DFT results

crystal & space group & system & method & remark & result \\
\hline
t-phase Hf$_{0.5}$Zr$_{0.5}$O$_2$ (space group P42/nmc) & - & in-plane cell vectors of the polar phase's (001) plane scaled by -1% biaxial strain, own orientation of lowest energy, one special quasi-random Hf$_{16}$Zr$_{16}$O$_{64}$ cell & r²SCAN+rVV10 & - & mean Bader charge on Hf atoms 2.74 e; mean Bader charge on Zr atoms 2.70 e; mean Bader charge on O atoms -1.36 e \\
a free-standing (-111) film of 6 cation layers cut from monoclinic (P21/c) ZrO2 & - & bare, doped with 2 Y for Zr and 1 O vacancy per 44 Å² cell, dopants in the second cation layer & PBEsol on r²SCAN+rVV10 geometries & the same calculation in r2SCAN+rVV10 missed its lab check & energy change on moving Y from the middle of the film to this layer (negative if favorable) -0.269 eV per Y \\
AlMe3 adsorbed on bare CoSi2(111), ending in a Si-Co-Si trilayer & - & coverage 0.91 per nm², intact & rev-vdW-DF2 & at best metastable, as a reacted form is lower in r2SCAN+rVV10 & d$_{min}$(C_ads-Co_surf) 2.16 Å \\
bare Al(111) surface & - & O atom (bonded to H and C, and to Al of the surface) of intact adsorbed MeOH, at a coverage of 0.91/nm² & r²SCAN ΔSCF on r²SCAN+rVV10 geometries & its lab check passed, but had no case like this & O 1s binding energy (referenced to the Fermi level, calibrated to one measured line) 534.17 eV \\
shorted ferroelectric capacitor with P4mm BaTiO$_3$(001) meeting the terminal Co plane of CoAl(001) at both interfaces & - & 17 cation planes thick, ending in TiO2, CsCl-type CoAl strained to fit the film, abrupt single-domain model, at the interface that the polarization points away from & r²SCAN+rVV10 & not checked against measurements & density of atomic contacts across the interface between film-side Ti and electrode-side Al 6.4 per nm²; shortest Ti(film)–Al(electrode) distance 3.28 Å; mean contact distance between the film's titanium and the electrode's aluminum atoms 3.28 Å \\
gaseous WCl4(NH2) & - & name: amidotetrachlorotungsten & binary-encounter-Bethe (BEB) theory on Hartree-Fock orbitals with an ωB97M-V threshold & not checked against measurements; Hartree-Fock's electronic state may differ from DFT's & electron-impact total ionization cross section (TICS) at 70 eV 18.3 Å²; electron-impact total ionization cross section (TICS) at 100 eV 17.8 Å²; electron-impact total ionization cross section (TICS) at 200 eV 14.0 Å²; electron-impact total ionization cross section (TICS) at 500 eV 8.19 Å²; electron-impact total ionization cross section (TICS) at 1000 eV 4.95 Å² \\
an isolated pair of neutral Ge and Br atoms & - & lowest electronic state found, spin-unrestricted & scalar-relativistic r²SCAN & - & S² expectation value at an internuclear distance of 0.25 Å 0.75; S² expectation value at an internuclear distance of 0.3 Å 0.75; S² expectation value at an internuclear distance of 0.35 Å 0.75; S² expectation value at an internuclear distance of 0.4 Å 0.75; S² expectation value at an internuclear distance of 0.45 Å 0.75; S² expectation value at an internuclear distance of 0.5 Å 0.75 \\
wurtzite GaN & P63mc & B on Ga's site next to Zn on Ga's site, charge -1, C1 symmetry, local vibrational mode: the highest of 8 & RPBE at r²SCAN's lattice & - & wave number within the harmonic approximation 800 1/cm \\
BeSe & F$\bar{4}$3m & shear displacement of 1/2[1$\bar{1}$0] across the (111) slip plane, glide set & HSE06 on r²SCAN geometries & not checked against measurements & γ$_{us}$ (normal and lateral relaxation) 1018 mJ/m² \\
Ru(0001), with a quarter layer of O in hcp hollows (2×2) & - & surface Ru atom (bonded to O and 9 Ru, and to N of the adsorbate; 0.9 Å below the adsorbate-free surface's top heavy atom; one of 2 alike) beside intact adsorbed Ti(NMe2)4, coverage 0.99 per nm² & r²SCAN ΔSCF on r²SCAN+rVV10 geometries & its lab check passed, but had no case like this & Ru 3d5/2 binding energy (referenced to the Fermi level, calibrated to one measured line) 280.18 eV; Ru 3d5/2 chemical shift referenced to the substrate's own Ru 3d5/2 line 0.18 eV; initial-state Ru 3d5/2 chemical shift referenced to the substrate signal 0.18 eV; final-state term of ΔE$_B$(Ru 3d5/2) relative to the substrate peak 0.00 eV \\
Mo substituting for Ru at the Σ5 (310)[001] symmetric tilt grain boundary in CsCl-type RuAl & - & substituting for Ru 3.2 Å from the boundary plane, one solute atom per 0.84 nm² & r2SCAN meta-GGA & not checked against measurements & E$_{seg}$ relative to a substitutional site in bulk RuAl (negative if bound) 0.38 eV \\
tetragonal TiBaO$_3$ & - & iron substitutional on titanium & r2SCAN meta-GGA & the perfect host is probably unstable at 0 K; this charge state isn't settled & shortest Fe–O separation, defect charge +2 1.75 Å; off-centre displacement of the Fe atom at charge +2 0.02 Å \\
gas-phase reaction Y(NMe2)3 → YH(NMe2)2 + MeN=CH2 & - & - & transition-state theory on ωB97M(2)//PBE0-D3(BJ) & not checked against measurements; the saddle lies below the separated products & log10 k$_{uni}$ (s⁻¹) in the high-pressure limit at 200 °C -1.8; log10 k$_{uni}$ (s⁻¹) in the high-pressure limit at 300 °C 1.8; log10 k$_{uni}$ (s⁻¹) in the high-pressure limit at 400 °C 4.4 \\
a-InGaZnO$_4$ (cooling rate 3 K/ps) & - & In atom (bonded to 6 O; 3.62 Å from the defect) at interstitial H (charge -1; as H on metal; nearest metals Zn at 1.7 Å, In at 1.8 Å, In at 2.8 Å, Ga at 3.3 Å and Zn at 3.5 Å) & r2SCAN meta-GGA & not checked against measurements; a learned potential made the glass; usually not the lowest form at this charge; without the cell's charged background, about 0.2 eV higher per unit of positive charge; with the core hole its sign may differ & initial-state In 1s core-level binding energy shift relative to the In average in the defect-free film 0.11 eV; change in the atom's initial-state In 1s binding energy on introducing the defect -0.14 eV \\
β-Ga$_2$O$_3$ & - & zirconium substitutional on gallium, Ga(oct) site, q = +1, N$_{def}$ = 1×10²⁶ m⁻³, 300 K, relaxation-time approx., no scattering by free electrons or holes & r²SCAN + T-matrix and Boltzmann transport & this method missed its lab check on dopants that give free carriers; the defect's scattering is probably a little low & frequency below which phonons carry 50% of the heat 2.1 THz; phonon mean free path Λ corresponding to a normalized cumulative thermal conductivity of 50% 77 nm \\
gaseous InBr⁻ & - & doublet, anion of: indium monobromide & ωB97X-D3(BJ) & - & In–Br distance 2.694 Å \\
beta-Si$_3$N$_4$ & - & carbon–hydrogen defect pair (C$_{\mathrm{Si}}$–H$_{\mathrm{i}}$), spin-polarized, total moment 0 μB at charge state +1 and 1 μB at charge state 0 & DD-r²SCAN & one charge is never the lowest (negative U); such values missed their lab check & E$_{em}$^vert (e⁻ capture, initial q = +1) 2.50 eV; vertical optical ionization energy, electron to the conduction band, initial charge state 0 4.90 eV; vertical emission energy for radiative hole capture at charge state 0 2.05 eV; vertical photoionisation energy for hole release from charge state +1 4.45 eV \\
a free-standing (101) film of 8 cation layers cut from non-polar orthorhombic (Pbcn) ZrO2 & - & indexed on a 5.0 × 5.6 × 5.2 Å cell, bare & one-shot HSE06 on r²SCAN+rVV10 orbitals and geometries & not checked against measurements; the Pbcn crystal isn't quite a minimum; the film left that phase as it relaxed, and what it became depends on the search; the k-mesh can miss a band edge & energy from the valence band maximum to the vacuum level (average of both surfaces) 7.38 eV; mean electron affinity of the two faces 1.85 eV; calculated bandgap energy (counting any surface states) 5.5 eV \\
SiHOC(CH$_3$)(CHC(CH$_3$)(O))/Mo(111) & - & - & RPBE//rev-vdW-DF2 & the same calculation in rev-vdW-DF2 missed its lab check & formation energy referenced to gas-phase CH$_4$, H$_2$O, SiH$_4$ and H$_2$ 3.61 eV \\
baddeleyite-type HfO$_2$ & - & ruthenium substitutional on hafnium, charge -1, spin 1/2, about C1 symmetry, nucleus: O with 1 Ru at 2.00 Å and 2 Hf at 2.04 to 2.06 Å, 2.0 Å from the atom with the most spin & r²SCAN on HSE06 geometries & in a test radical the isotropic part was over 25% off the all-electron value & Fermi contact hyperfine coupling a$_{iso}$ of ¹⁷O -1.08 MHz; uniaxial hyperfine constant b of the oxygen-17 nucleus (A∥ = a + 2b) -4.96 MHz \\
gas-phase reaction [InPh3]2 → 2 InPh3 & - & - & PBE0-D3(BJ) & not checked against measurements & reaction enthalpy for dissociation at 298 K 95.0 kJ/mol; entropy of reaction at 298 K and 1 bar 197 J/(mol K) \\
amorphous Al$_2$O$_3$ film surface carrying 7.2 fluorine atoms per nm² & - & reaction Al* + 3 F* + C2H6(g) → Al vacancy + AlF2(C2H5)(g) + HF(g) at a top Al atom (originally bonded to 2 O and 2 F), in-plane supercell area: 1.11 nm2 & r²SCAN+rVV10 & this method missed its lab check on which materials etch; one patch of a glass that a learned potential made; the surface is metastable, as it has a lower form & energy of the overall reaction per atom removed 5.19 eV \\
second transition state in the aqueous oxidation of the Si-Si bond of Si(OH)2F-SiH3 (a cluster model of silicon) by HO2⁻ & - & 3 further explicit waters, etchant at 1 mol/L, multistep oxidation; at this point: Si-O forms, Si-Si breaks, O-O breaks and H transfer & ωB97M-V/SMD//B3LYP-D4 & - & WBI of the Si–Si bond to the leaving group 0.62; IAO net charge q(Si) of the central atom 1.67 e; leaving-silicon IAO charge 0.30 e \\
intermediate in the aqueous cleavage of the Ta-N bond of TaO(OH)2-NHTaO(OH)2 (a cluster model of the oxidised surface of a nitride of Ta) by H3PO4 & - & 3 further explicit waters, etchant at 1 mol/L, a path on which the metal first binds the new group; at this point: with the bond whole and a new group other than water on the metal & B3LYP-D4/C-PCM & - & tantalum–nitrogen separation along the bond to the leaving group 2.190 Å \\
Ge & Fd$\bar{3}$m & screw-oriented perfect dislocation, 1/2⟨110⟩ dislocation, line along ⟨110⟩, most stable core structure found, dipole array with a core–core distance of 20 Å & HSE06 on r²SCAN geometries & this method missed its lab check; the cell has little or no gap, so it may not be converged & E$_{HOMO}$ − E$_{VBM}$(bulk), with bulk E$_g$ = 0.77 eV 0.13 eV; lowest empty electronic level referenced to the bulk E$_v$ (E$_g$,bulk = 0.77 eV) 0.48 eV \\
the gas-phase reaction SiH3(OiPr) → SiH3(OH) + propene & - & - & PBE0-D3(BJ) & not checked against measurements & ΔH‡_298K for a single step 241.4 kJ/mol; single-step entropy of the transition state relative to the reactants at 298 K and 1 bar 5 J/(mol K) \\
the gas-phase dissociation TaCl4(OtBu)⁻ → TaCl4⁻ + OtBu & - & - & ωB97M-V//ωB97X-D3(BJ) & not checked against measurements; a ground state's spin is unsure & ΔE of dissociation at 0 K 4.46 eV \\
Ag$_5$Ba & P6/mmm & - & r²SCAN+SOC & not checked against measurements & Sharvin conductance per unit area through the (0001) plane 0.671 ×10¹⁵ S/m²; Sharvin conductance per unit area through the (10$\bar{1}$0) plane 0.386 ×10¹⁵ S/m²; Sharvin conductance per unit area through the (11$\bar{2}$0) plane 0.407 ×10¹⁵ S/m²; Sharvin conductance per unit area through the (10$\bar{1}$1) plane 0.587 ×10¹⁵ S/m²; average Sharvin conductance per unit area over all plane orientations 0.509 ×10¹⁵ S/m² \\
surface reaction CH$_3$N(CH)CH$_3$(ads) + O(ads) → CH$_3$N(C)CH$_3$(ads) + OH(ads) on W(110) & - & - & rev-vdW-DF2 & not checked against measurements & ΔE$_{rxn}$ (species adsorbed separately) 0.70 eV \\
bare Rh(111) surface & - & Cl atom (in Cl2Si; bonded to Si, and to Rh of the surface) of reacted SiH2Cl2 (split into Cl2Si (on Rh) and 2 × H (on Rh)), at a coverage of 1.01/nm² & RPBE ΔSCF on r²SCAN+rVV10 geometries & not checked against measurements; other products may be lower & ΔE$_B$(Cl 2p3/2) relative to Si-bonded Cl in SiH$_2$Cl$_2$ gas with the surface's pre-adsorption work function added -2.57 eV \\
the gas-phase dissociative electron attachment e⁻ + HfMeCl3 → HfMeCl2 + Cl⁻ & - & - & B2GP-PLYP-D3(BJ)//ωB97X-D3(BJ) & not checked against measurements & thermochemical threshold E$_{th}$(0 K) 1.95 eV \\
AlN (wurtzite), Zn content 25% and Ge content 25% of cation sites & - & zero stress, one Al$_{24}$Zn$_{12}$Ge$_{12}$N$_{48}$ special quasirandom structure (SQS) & r²SCAN+rVV10 & not checked against measurements & lattice parameter a 3.143 Å; c 5.094 Å \\